## low-density a-InGaZnO4 (ρ = 5.24 g/cm³), O atom (bonded to 2 In, 1 Ga and 1 Zn; to 1 In, 1 Ga and 1 Zn without the defect; 3.75 Å from the defect) at interstitial H (charge -1; as a hydroxyl; nearest metals Zn at 2.5 Å, Ga at 2.5 Å, In at 2.6 Å, In at 2.7 Å and Zn at 3.0 Å)
HSE06 on r2SCAN geometries results
remark: such values missed their lab check; a learned potential made the glass; metals trap two of the electrons, and in HSE06 such forms are almost never as stable as charge +1; includes a lasting rearrangement of the glass
quadrupole coupling C_Q of ¹⁷O: -2.98 MHz

## In-Ga-Zn oxide (amorphous, 3:1:1 metal atomic ratio), O atom (bonded to 3 In and 1 Zn; 3.67 Å from the defect) at an O vacancy holding one H (charge +1; as H on metal; the missing O was bonded to 2 In and 2 Zn; nearest metals Zn at 2.0 Å, In at 2.1 Å, In at 2.4 Å, Zn at 2.6 Å and Zn at 3.1 Å)
LAK on r2SCAN geometries results
remark: such values missed their lab check; a learned potential made the glass
quadrupole coupling C_Q of ¹⁷O: -1.81 MHz

## amorphous In-Ga-Zn oxide (In:Ga:Zn = 5:1:6), O atom (bonded to 2 In and 2 Zn at 2.03 to 2.18 Å), defect-free, quenched sample 3
r2SCAN meta-GGA results
remark: such values missed their lab check; a learned potential made the glass
quadrupole coupling C_Q of ¹⁷O: 3.11 MHz
field-gradient asymmetry η: 0.26

## In-Ga-Zn oxide (amorphous, 1:1:4 metal atomic ratio), O atom (bonded to 1 Ga and 3 Zn; 2.92 Å from the defect) at an O vacancy holding one H (charge -1; as H on metal; the missing O was bonded to 1 Ga and 2 Zn; nearest metals Zn at 1.6 Å, Zn at 1.7 Å, Zn at 2.1 Å, Zn at 2.2 Å and Zn at 3.3 Å)
r2SCAN meta-GGA results
remark: such values missed their lab check; a learned potential made the glass; it may ionize in a larger cell; metals trap two of the electrons, and in HSE06 such forms are almost never as stable as charge +1; includes a lasting rearrangement of the glass
quadrupole coupling C_Q of ¹⁷O: -2.55 MHz
field-gradient asymmetry η: 0.75

## amorphous In-Zn oxide (In:Zn = 1:3), O atom (bonded to 2 In and 2 Zn; 2.88 Å from the defect) at an O vacancy holding one H (charge +1; as H on metal; the missing O was bonded to 2 In and 1 Zn; nearest metals Zn at 1.8 Å, In at 2.1 Å, Zn at 2.7 Å, In at 2.7 Å and Zn at 2.9 Å)
LAK on r2SCAN geometries results
remark: such values missed their lab check; a learned potential made the glass; includes a lasting rearrangement of the glass
quadrupole coupling C_Q of ¹⁷O: -2.35 MHz

## amorphous InGaO_x (In/Ga = 1/1), O atom (bonded to 2 In and 1 Ga at 1.93 to 2.21 Å), no defects, quench #4
LAK on r2SCAN geometries results
remark: such values missed their lab check; a learned potential made the glass
quadrupole coupling C_Q of ¹⁷O: 5.79 MHz

## In-Ga-Zn oxide (amorphous, 1:3:2 metal atomic ratio), O atom (bonded to 3 Ga at 1.86 to 1.90 Å), no defects, quench #3
r2SCAN with semicore states results
remark: such values missed their lab check; a learned potential made the glass
quadrupole coupling C_Q of ¹⁷O: 5.96 MHz

## amorphous GaZnO_x (Ga/Zn = 5/1), O atom (bonded to 2 Ga and 1 Zn; 3.12 Å from the defect) at an O vacancy (charge +2; the missing O was bonded to 3 Ga and 1 Zn; nearest metals Ga at 1.9 Å, Zn at 2.4 Å, Ga at 2.4 Å, Ga at 2.5 Å and Ga at 3.2 Å)
r2SCAN meta-GGA results
remark: such values missed their lab check; a learned potential made the glass
quadrupole coupling C_Q of ¹⁷O: 5.41 MHz
field-gradient asymmetry η: 0.55

## In2O3 in the amorphous phase, O atom (bonded to 3 In; 3.01 Å from the defect) at an O vacancy (charge 0; the missing O was bonded to 4 In; nearest metals In at 1.6 Å, In at 2.1 Å, In at 2.1 Å and In at 2.7 Å)
HSE06 on r2SCAN geometries results
remark: such values missed their lab check; a learned potential made the glass; it may ionize in a larger cell
quadrupole coupling C_Q of ¹⁷O: 4.09 MHz

## amorphous In-Ga-Zn oxide (In:Ga:Zn = 2:2:1), O atom (bonded to 1 In, 2 Ga and 1 Zn at 1.93 to 2.43 Å), defect-free, quenched sample 5
LAK on r2SCAN geometries results
remark: such values missed their lab check; a learned potential made the glass
quadrupole coupling C_Q of ¹⁷O: 2.81 MHz

## In-Ga-Zn oxide (amorphous, 1:3:6 metal atomic ratio), O atom (bonded to 1 In, 1 Ga and 1 Zn at 1.82 to 2.03 Å), no defects, quench #4
HSE06 on r2SCAN geometries results
remark: such values missed their lab check; a learned potential made the glass
quadrupole coupling C_Q of ¹⁷O: 6.44 MHz

## In-Ga-Zn oxide (amorphous, 5:1:3 metal atomic ratio), O atom (bonded to 1 In, 1 Ga and 2 Zn; 3.41 Å from the defect) at an O vacancy holding one H (charge +1; as H on metal; the missing O was bonded to 1 Ga and 2 Zn; nearest metals Ga at 1.9 Å, Zn at 2.0 Å, Zn at 2.3 Å, In at 3.0 Å and Ga at 3.4 Å)
HSE06 on r2SCAN geometries results
remark: such values missed their lab check; a learned potential made the glass
quadrupole coupling C_Q of ¹⁷O: -4.61 MHz

## amorphous InGaO_x (In/Ga = 1/5), O atom (bonded to 3 Ga; 3.00 Å from the defect) at an O vacancy holding one H (charge +1; as H on metal; the missing O was bonded to 1 In and 2 Ga; nearest metals Ga at 1.8 Å, In at 2.2 Å, Ga at 2.3 Å, Ga at 3.4 Å and Ga at 3.7 Å)
r2SCAN meta-GGA results
remark: such values missed their lab check; a learned potential made the glass
quadrupole coupling C_Q of ¹⁷O: 5.21 MHz
field-gradient asymmetry η: 0.43

## amorphous GaZnO_x (Ga/Zn = 1/5), O atom (bonded to 1 Ga and 3 Zn; 2.86 Å from the defect) at interstitial H (charge +1; as a hydroxyl; nearest metals Zn at 2.4 Å, Zn at 2.6 Å, Zn at 2.6 Å, Zn at 3.0 Å and Ga at 3.0 Å)
r2SCAN meta-GGA results
remark: such values missed their lab check; a learned potential made the glass
quadrupole coupling C_Q of ¹⁷O: -3.78 MHz
field-gradient asymmetry η: 0.50

## In-Ga-Zn oxide (amorphous, 2:1:2 metal atomic ratio), O atom (bonded to 1 In, 1 Ga and 1 Zn at 1.86 to 2.11 Å), no defects, quench #4
r2SCAN meta-GGA results
remark: such values missed their lab check; a learned potential made the glass
quadrupole coupling C_Q of ¹⁷O: 4.81 MHz
field-gradient asymmetry η: 0.71

## In-Ga-Zn oxide (amorphous, 1:1:2 metal atomic ratio), O atom (bonded to 2 Ga and 1 Zn; 2.63 Å from the defect) at interstitial H (charge +1; as a hydroxyl; nearest metals Zn at 2.3 Å, In at 2.6 Å, In at 2.8 Å, Ga at 2.8 Å and Zn at 3.3 Å)
HSE06 on r2SCAN geometries results
remark: such values missed their lab check; a learned potential made the glass
quadrupole coupling C_Q of ¹⁷O: 5.04 MHz

## Ga2O3 in the amorphous phase, O atom (bonded to 3 Ga; 2.70 Å from the defect) at an O vacancy (charge 0; the missing O was bonded to 3 Ga; nearest metals Ga at 1.1 Å, Ga at 1.7 Å, Ga at 2.6 Å, Ga at 3.1 Å and Ga at 3.5 Å)
HSE06 on r2SCAN geometries results
remark: such values missed their lab check; a learned potential made the glass
quadrupole coupling C_Q of ¹⁷O: 5.92 MHz

## In-Ga-Zn oxide (amorphous, 2:1:1 metal atomic ratio), O atom (bonded to 1 In, 1 Ga and 1 Zn at 1.86 to 2.12 Å), no defects, quench #7
HSE06 on r2SCAN geometries results
remark: such values missed their lab check; a learned potential made the glass
quadrupole coupling C_Q of ¹⁷O: 3.47 MHz

## amorphous In-Zn oxide (In:Zn = 5:1), O atom (bonded to 1 In and 2 Zn; 2.82 Å from the defect) at interstitial H (charge -1; as H on metal; nearest metals In at 1.9 Å, In at 2.3 Å, Zn at 2.6 Å, Zn at 2.9 Å and In at 3.2 Å)
LAK on r2SCAN geometries results
remark: such values missed their lab check; a learned potential made the glass; usually not the lowest form at this charge
quadrupole coupling C_Q of ¹⁷O: 3.01 MHz

## In-Ga-Zn oxide (amorphous, 4:2:3 metal atomic ratio), O atom (bonded to 3 In; 2.63 Å from the defect) at an O vacancy holding one H (charge +1; as H on metal; the missing O was bonded to 1 In, 1 Ga and 1 Zn; nearest metals Ga at 1.8 Å, In at 2.1 Å, Zn at 2.4 Å, In at 3.2 Å and Zn at 3.3 Å)
HSE06 on r2SCAN geometries results
remark: such values missed their lab check; a learned potential made the glass
quadrupole coupling C_Q of ¹⁷O: 4.96 MHz

## amorphous InGaO_x (In/Ga = 3/1), O atom (bonded to 1 In and 2 Ga at 1.87 to 2.10 Å), no defects, quench #2
HSE06 on r2SCAN geometries results
remark: such values missed their lab check; a learned potential made the glass
quadrupole coupling C_Q of ¹⁷O: 6.10 MHz

## In-Ga-Zn oxide (amorphous, 10:1:1 metal atomic ratio), O atom (bonded to 3 In; 3.20 Å from the defect) at an O vacancy (charge +2; the missing O was bonded to 3 In; nearest metals In at 2.1 Å, In at 2.3 Å, In at 2.5 Å, In at 2.9 Å and In at 3.4 Å)
LAK on r2SCAN geometries results
remark: such values missed their lab check; a learned potential made the glass
quadrupole coupling C_Q of ¹⁷O: 5.49 MHz

## In-Ga-Zn oxide (amorphous, 3:2:1 metal atomic ratio), O atom (bonded to 3 In and 1 Zn; 3.08 Å from the defect) at interstitial H (charge -1; as a hydroxyl; nearest metals Ga at 2.3 Å, Zn at 2.5 Å, Ga at 2.6 Å, In at 2.8 Å and In at 2.8 Å)
LAK on r2SCAN geometries results
remark: such values missed their lab check; a learned potential made the glass; metals trap two of the electrons, and in HSE06 such forms are almost never as stable as charge +1; includes a lasting rearrangement of the glass
quadrupole coupling C_Q of ¹⁷O: 2.85 MHz

## amorphous InZnO_x (In/Zn = 1/1), O atom (bonded to 3 In and 1 Zn; 2.84 Å from the defect) at an O vacancy (charge +2; the missing O was bonded to 1 In and 3 Zn; nearest metals Zn at 2.3 Å, Zn at 2.3 Å, Zn at 2.5 Å, In at 2.5 Å and Zn at 3.0 Å)
LAK on r2SCAN geometries results
remark: such values missed their lab check; a learned potential made the glass
quadrupole coupling C_Q of ¹⁷O: 2.79 MHz